orthorhombic B7InP8 [No. 44] by PBE+D3(BJ) → energy of formation 0.35 eV/atom
monoclinic ordered Cd0.5Zn0.5S [No. 6] by GGA-PBEsol → shortest distance from Cd to another atom 2.470 Å